Simulation summary

| crystal | system | functional | remark | result |
|---|---|---|---|---|
| low-density a-InGaZnO4 (ρ = 4.75 g/cm³) | In atom (with a share of the trapped electrons; neighbours O at 2.01, 2.19 and 2.31 Å; nearest metal In at 2.72 Å; 2.7 Å from the defect) at interstitial H (charge -1; as a hydroxyl; nearest metals Zn at 2.6 Å, Zn at 2.6 Å, In at 2.7 Å, Ga at 2.8 Å and Ga at 3.1 Å) | r2SCAN | such values missed their lab check, which had only other elements; a learned potential made the glass; metals trap two of the electrons, and in HSE06 such forms are almost never as stable as charge +1 | indium-115 quadrupolar coupling C_Q -485 MHz; η (EFG) 0.47 |
| (101) surface of α-cristobalite SiO2 with a single-silanol density of 4.9 nm⁻² | C atom (in C6H19HfN4; bonded to 3 H and N; one of 2 alike) of the adsorbed product of the step O-Hf(NEtMe)3* + N2H4 → O-Hf(NEtMe)2(NHNH2)* + HNEtMe (earlier: Hf(NEtMe)4 binds at O-H and loses NEtMe as HNEtMe), 0.61 nm⁻² coverage | HSE06 ΔSCF on r²SCAN+rVV10 geometries | not checked against measurements; the product may have lower forms | EB(C 1s) − EB(C 1s of C bonded to 3 H and one N in gaseous TEMAH) 0.14 eV |